Calculated properties

formula & space group & system & theory & remark & lowest Γ-point phonon frequency excluding acoustic modes (imaginary reported as negative) [cm-1] \\
\hline
Ga2Al2P3Sb & R3m & +2.25% shear strain between [0001] and [1-100] & r2SCAN & - & 51.00 \\
tetragonal Al$_2$CuNi$_3$ & #123 & - & HSE06 & - & 145.4 \\
cubic Pd$_3$Zn & #221 & (001) biaxial strain, ε = -1.5% & PBEsol & - & 137.7 \\
beta-cobalt pyroarsenate & #12 & under 15 GPa pressure & HSE06 & doubtful: the cells may be in different spin or electronic states, so their differences needn't come from the stated change & -365.8 \\
orthorhombic Sr$_2$SnO$_4$ (strontium orthostannate) & #64 & -3% equibiaxial strain in (100), other strain components zero & rigid-ion Morse (force field) & doubtful & 92.73 \\
cubic calcium metasilicate perovskite & - & uniaxially strained by -1% along [001] & rigid-ion Morse (force field) & - & 239.3 \\
Sc5FeS6 & P-31m & - & PBEsol & not the ground state & -62.62 \\
monoclinic As$_3$Ba$_2$BiFe$_2$Rh$_2$ & #5 & - & r2SCAN & - & 62.19 \\